Simulation summary

BiSbAs2O10 (P-1), neutral O vacancy (site 2 of 5), 28-atom cell, from the pure elements by SevenNet-l3i5 (machine-learned potential) => formation energy 1.63 eV
chromium(III) oxide chloride (CrOCl), selenium-for-chlorine substitution in a sheet, 25% Se by LDA (remark: doubtful) => work function 5.49 eV
tetragonal YSi$_2$TaO$_8$ (No. 82), neutral missing silicon atom (site 1 of 2), 24-atom cell by AM05 => net spin moment of the cell 4 μB, largest spin moment on one atom 0.668 μB
Si3CGe2 (Imm2), (100) surface, 9.0 Å film by PET-MAD-S 1.6 (machine-learned potential) => surface energy 1.14 J/m²
covellite copper(II) sulphide, neutral missing sulfur atom (5-fold site), 36-atom cell by PBEsol => density of states within about 0.4 eV of the Fermi level 0.353 states/eV per atom
orthorhombic NbMo$_2$Al (No. 40), titanium-for-niobium substitution, 25% Ti by PBEsol => density of states within about 0.4 eV of the Fermi level 0.716 states/eV per atom
monoclinic Zn$_2$GeSiN$_4$ (No. 7), neutral antisite germanium on the zinc sublattice (site 2 of 2), 32-atom cell, from the pure elements by PET-OMat-S (machine-learned potential) => formation energy 2.65 eV
CrFeTe2 (P-3m1) by LDA => magnetic moment 1.01 μB per atom